Simulation summary

crystal, symmetry, functional, remark, electron band mass [m_e]
Sc2CS, "I-42d, tetragonal", r2SCAN meta-GGA, -, 0.58
Mg3PCl3, Pm-3m, BEEF-vdW, -, 0.36
SrSnP2O8, "C2/m, monoclinic", HLE17, -, 0.88
KFeO6Cl, "P312, trigonal", LDA+U, doubtful, 3.17
Ba3Mg3SbAs2H3, R3, DFT (PBEsol), -, 0.28
AlGeP, "R3m, rhombohedral", optB88-vdW, -, 0.27
ordered NaAgBr1.5I0.5, "P4/mmm, tetragonal", r2SCAN meta-GGA, -, 0.25
Ra4BiP3H4, "R3m, rhombohedral", AM05+SOC, -, 0.87
CsMgAs, P4/nmm, r2SCAN meta-GGA, -, 0.42
Y6MoO12, "R-3, rhombohedral", r2SCAN meta-GGA, doubtful, 6.25
Ca2SnTe3, "Immm, orthorhombic", DFT-LDA, -, 0.12
Cd4Zn2Se3STe2, "C2, monoclinic", DFT (PBEsol), -, 0.06
ordered In0.6Ga0.4N, "R3m, rhombohedral", HSE06 hybrid DFT, -, 0.10
Rb2NaRhI6, "P-3m1, trigonal", r2SCAN meta-GGA, doubtful, 0.85
Ce3Tl3Se2STe3, Cm, r2SCAN meta-GGA, doubtful: the cell isn't fully relaxed, 6.03
GaAlB2P4, Amm2, DFT (PBEsol), doubtful, 0.48
ordered In0.2Ga0.8N, "I-4, tetragonal", r2SCAN meta-GGA, -, 0.14
Rb2HgTe, "Fm-3m, cubic", DFT-LDA, -, 0.36
Al3In2As5, Imm2, r2SCAN meta-GGA, -, 0.10
GeZr2C3, "P3m1, trigonal", r2SCAN meta-GGA, doubtful, 0.59
Ba4SbBiO, "I4mm, tetragonal", r2SCAN meta-GGA, -, 0.23
BaSeBr, Immm, DFT (PBEsol), -, 0.50
SrCa2Te3, "P-3m1, trigonal", r2SCAN meta-GGA, -, 0.36
LaGaIn2O6, R-3, HSE06 hybrid DFT, -, 0.37
RaNaSF, "P4/nmm, tetragonal", HISS, -, 0.32
ordered In0.25Al0.5Ga0.25Te0.25Se0.75, "Cm, monoclinic", r2SCAN+D3(BJ), doubtful, 0.40
ordered In0.25Al0.75P0.5Sb0.5, "R3m, rhombohedral", DFT (PBEsol), -, 0.11
GaSiO3, P-31m, DFT (PBEsol), -, 0.39
diyttrium triselenide (Y2Se3), "R-3c, rhombohedral", HSE06 hybrid DFT, -, 0.82
ordered LiNaSe0.5Te0.5, "P4mm, tetragonal", MGGAC, -, 0.35
Ba2Ca2BiTe2Br, "I4/mmm, tetragonal", r2SCAN+D4+SOC, doubtful, 0.36
ordered MgSn0.5Si0.5As2, "I-4, tetragonal", HSE06 hybrid DFT, -, 0.13